First-principles data

DFT (r2SCAN) gives Ba3Fe2O5 [Immm, No. 71] a magnetic moment of 0.0 μB/atom.
PBE+rVV10L gives Sc4Se3Te3 [P2/m, No. 10] a calculated smallest direct gap of 0.400 eV.
DFT (PBE) gives TaSnSe4 [P-3m1, No. 164] a density of states within about 0.2 eV of the Fermi level of 0.339 states/eV per atom.
hybrid DFT (HSE06) predicts that a sheet of Ge2MoCrTe6 has a largest spin moment on one atom of 3.389 μB.
DFT (PBEsol) predicts that Cu3Te2 [P4mm] (+1.5% biaxial strain in the (001) plane) has a density of states within about 0.2 eV of the Fermi level of 0.407 states/eV per atom, an energy relative to the unstrained cell of 2.455 meV/atom and a mean in-plane stress, positive in tension of 1.440 GPa.
WC predicts that CdMg2Bi2 [P-3m1, No. 164] has a density of states within about 0.2 eV of the Fermi level of 0.295 states/eV per atom.
SevenNet-l3i5 (machine-learned potential) gives a sheet of WSSe (+0.8% biaxial strain in its plane) an energy relative to the unstrained cell of 1.900 meV/atom and a mean in-plane stress, positive in tension of 1.222 N/m.
PET-OMat-S (machine-learned potential) predicts that CaIn2Si2 [P4mm] has a formation energy of 0.1 eV/atom.
PET-MAD-S 1.6 (machine-learned potential) predicts that SnSi3C4 [Cm] has a volume of 12 Å³/atom.
DFT (r2SCAN) predicts that TaNb2P3 [Fdd2, No. 43] (+4.5% shear strain between [010] and [001]) has an energy relative to the unstrained cell of 11.45 meV/atom and a shear stress of 5.201 GPa.
SevenNet-l3i5 (machine-learned potential) gives MnFePt3Ni3 [P4mm, No. 99] an elastic constant C44 of 73.86 GPa, a Poisson's ratio (Hill average) of 0.379, a longitudinal speed of sound in a polycrystal of 5.137 km/s, a transverse speed of sound in a polycrystal of 2.269 km/s and an elastic Debye temperature of 322.5 K.
SevenNet-0 (machine-learned potential) predicts that Sr2RuSnO6 [I4/m, No. 87] (+1.6% uniaxial strain along [001], other dimensions held) has an energy relative to the unstrained cell of 2.519 meV/atom and a uniaxial stress, positive in tension of 3.676 GPa.
DFT (PBEsol) predicts that WMo5C6 [Amm2, No. 38] has a lattice constant a of 5.622 Å, a lattice constant b of 2.898 Å, a lattice constant c of 15.03 Å, a density of 9.978 g/cm³, a mean distance to the nearest neighbour of 2.182 Å and a shortest distance from Mo to its first shell of neighbours of 2.182 Å.
DFT (LDA) predicts that GeSi2N4 [R3m, No. 160] (-2.4% uniaxial strain along [1-100]) has a calculated band gap of 2.4 eV.
hybrid DFT (HSE06) predicts that Rb4GaNbF12 [P-3m1, No. 164] (on the lattice of Rb4GaVF12) has a calculated smallest direct gap of 5.188 eV.
PBE+D3(BJ) predicts that rock-salt sodium bromide has a calculated smallest direct gap of 4.212 eV. Measurements on it find a band gap of 7.5 eV (NaCl structure, approximate value).
SevenNet-0 (machine-learned potential) predicts that Ir2PtNiSi4 [Pm, No. 6] has a shear modulus (Hill average) of 39.22 GPa and a Young's modulus (Hill average) of 108.4 GPa.
DFT (PBEsol) gives NbMoCSi [Pmm2, No. 25] a density of states within about 0.2 eV of the Fermi level of 0.470 states/eV per atom and a mean Fermi velocity of 3.923 10⁵ m/s.
DFT (PBE) gives TmScNiSi2 [C2/m, No. 12] a formation energy of -0.8 eV/atom.
EAM (force field) gives Fe2Co3Ni3 [P4mm] (+3% biaxial strain in the (001) plane) a volume of 11 Å³/atom.
DFT (PBEsol) predicts that LiAgF2 [Cm, No. 8] (-0.8% uniaxial strain along [100]) has a lattice constant a of 10.48 Å, a lattice constant b of 2.858 Å, a lattice constant c of 10.06 Å, a density of 5.530 g/cm³, a mean distance to the nearest neighbour of 2.046 Å and a shortest distance from F to its first shell of neighbours of 1.901 Å.
DFT (PBEsol) gives RuPbS4 [Cmmm] a density of states within about 0.2 eV of the Fermi level of 0.936 states/eV per atom.
DFT (PBEsol) gives Fe2PtPdNi8 [P2/m, No. 10] (+3% biaxial strain in the (001) plane) a magnetic moment of 1.0 μB/atom.
PBE+D4 predicts that Sr2AlSbO6 [Fm-3m] (+0.75% uniaxial strain along [110]) (remark: doubtful) has a hole mass (harmonic mean over directions) of 0.967 m_e.